{"compound": "BaSrMgWO6", "space_group": "F-43m", "system": "at 7.5 GPa", "method": "DFT-PBEsol", "remark": "without LO-TO splitting", "highest zone-center phonon frequency [cm-1]": 874}
{"compound": "Ti6RhTe2", "space_group": "P-62m", "method": "mBEEF", "volume [Å³/atom]": 17.5}
{"compound": "BN", "space_group": "F-43m", "system": "-0.5% uniaxial strain along [111]", "method": "DFT-r2SCAN", "energy relative to the unstrained cell [meV/atom]": 0.525, "uniaxial stress, positive in tension [GPa]": -5.086}
{"compound": "ScInAlN3", "space_group": "P3m1", "method": "DFT-r2SCAN", "remark": "without LO-TO splitting", "highest zone-center phonon frequency [cm-1]": 683}
{"compound": "Cs4SSe", "space_group": "P4/mmm", "method": "DFT-PBEsol", "bulk modulus [GPa]": 15}
{"compound": "Rb2NaGaI4", "space_group": "P2/m", "system": "on the lattice of K2NaGaI4", "method": "HSE03", "theoretical smallest direct gap [eV]": 3.627}
{"compound": "NaLiZrSe3", "space_group": "C2/m", "system": "+1.6% biaxial strain in the (001) plane", "method": "DFT-HSE06", "remark": "without LO-TO splitting", "highest zone-center phonon frequency [cm-1]": 281}
{"compound": "AgPd2Sn", "space_group": "P4mm", "method": "WC", "remark": "doubtful", "mean Fermi velocity [10⁵ m/s]": 5.551}